- monoclinic PbHg3Se2Te2 [Cm]: DFT-r2SCAN (remark: without LO-TO splitting) top zone-centre optical mode 171 cm^-1
- LaSeO3Cl [P21/m]: DFT-r2SCAN lowest ω_opt(Γ) (< 0 if imaginary) 36.30 cm^-1
- w-boron nitride, +2.25% shear strain between [11-20] and [1-100]: optB88-vdW strain energy per atom 3.792 meV per atom, shear stress 8.885 GPa
- trigonal CaAl2Ge2O8 [P-3]: SCAN+rVV10 electron effective mass m* 0.44 mₑ
- orthorhombic WV3C4 [Pmm2]: DFT-PBEsol density of states within about 0.2 eV of the Fermi energy 0.917 states/eV per atom, Voigt–Reuss–Hill shear modulus 171.2 GPa, E_VRH 436.1 GPa, Poisson's ratio from the Hill-averaged bulk and shear moduli 0.274, longitudinal wave velocity of the polycrystalline aggregate 8.022 km s⁻¹, S-wave velocity of the polycrystalline material 4.477 km s⁻¹
- rhombohedral WAg5 [R32]: DFT-PBEsol Voigt–Reuss–Hill shear modulus 42.73 GPa, E_VRH 117.2 GPa, C11 238.2 GPa, C12 129.2 GPa, C13 101.2 GPa, C33 231.6 GPa
- hexagonal InCu [P63/mmc], at 10 GPa: DFT-PBEsol calculated E_g 0.00 eV
- rhombohedral V3GaO6 [R3], on the lattice of ScV3O6: DFT-r2SCAN lowest ω_opt(Γ) (< 0 if imaginary) -603.7 cm^-1